With HSE06 ΔSCF on r²SCAN geometries, we obtain for Ga on Si's site next to Pt on Si's site in diamond cubic Si (space group Fd-3m) (charge -1, atom: Si with 3 Si at 2.32 to 2.36 Å and 1 Pt at 2.33 Å, 2.3 Å from the defect) (remark: such values missed their lab check; the ground state's spin is unsure; one k-point can split like atoms by about 0.3 eV; the frozen core may make Si's shifts 10 to 20% too large) a Si 2p core-level shift relative to the perfect crystal of -0.95 eV.
Calculations on gaseous Ta(tBu)Cl4 (name: (tert-butyl)tetrachlorotantalum) with G0W0@ωB97X-D3(BJ)//ωB97X-D3(BJ) (remark: not checked against measurements) yield an ionisation energy of occupied level 1, counted from the highest, degenerate levels grouped of 10.3 eV, an ionisation energy of occupied level 2, counted from the highest, degenerate levels grouped of 10.8 eV, an ionisation energy of occupied level 3, counted from the highest, degenerate levels grouped of 11.4 eV, an ionisation energy of occupied level 4, counted from the highest, degenerate levels grouped of 12.1 eV, an ionisation energy of occupied level 5, counted from the highest, degenerate levels grouped of 12.5 eV and an ionisation energy of occupied level 6, counted from the highest, degenerate levels grouped of 12.6 eV.
Calculations on the reaction Ta-O + HCl → Ta-Cl + H-O of one molecule with one Ta-O bond in amorphous-phase Ta₂O₅ (scission of a representative 1.9 Å bond, with 6 O around the attacked tantalum and 2 Ta subtending 141° at the leaving oxygen) with PBE0-D3(BJ) on r²SCAN+rVV10 geometries (remark: a learned potential made the glass) yield a calculated zone-centre energy gap of the cell prior to the molecule's arrival of 5.52 eV.
With r²SCAN+rVV10, we obtain for a shorted capacitor of polar (Pca21) Hf0.5Zr0.5O2 (001) between W(110) electrodes (8 cation planes thick, ordered alloy, bcc W strained to fit the film, abrupt single-domain model, polarization counted from cubic fluorite, polarized from bottom to top, with one added O atom in the bottom electrode, one per 79 Å², neutral cell, planes counted from the interface that the polarization points away from) (remark: not checked against measurements; the added atom left the layer that it was put in) a Fermi-level-referenced band shift from the defect at cation plane 1 of -0.02 eV, a Fermi-level-referenced band shift from the defect at cation plane 2 of 0.01 eV, a Fermi-level-referenced band shift from the defect at cation plane 3 of 0.01 eV, a Fermi-level-referenced band shift from the defect at cation plane 4 of 0.01 eV, a Fermi-level-referenced band shift from the defect at cation plane 5 of 0.01 eV and a Fermi-level-referenced band shift from the defect at cation plane 6 of 0.01 eV.